DFT results

Crystal  Symmetry  Case  Functional  Remark  Result
orthorhombic RuIr2NiSi8  Cmmm  gallium on the iridium site (Ga_Ir), 1 in 4  LDA  doubtful: it includes the strain energy of another functional's geometry  substitution energy 2.38 eV
Ga3Al2NP4  R3m  -  r²SCAN  -  calculated gap between filled and empty levels 0.000 eV
alpha-molybdenum monoboride (110) surface  -  4.4 Å film  PBEsol  -  density of states within about 0.4 eV of the Fermi level 0.517 states/eV per atom
KSb2  C2/m  (010) surface, 8.4 Å film  PBE+D3(BJ)  -  electron affinity 3.47 eV
monoclinic HfZr2TiSi3Ge  Pm  -  r²SCAN  -  calculated band gap 0.00 eV
BaCaMo2O8  I-4  -  PBEsol  doubtful  mean electron mass 2.27 m_e
hexagonal cesium calcium bromide  P6_3/mmc  -  PBEsol  -  volume 36.3 Å³/atom
rhombohedral Cs2ClI  R-3m  -  PW91  -  calculated band gap 4.26 eV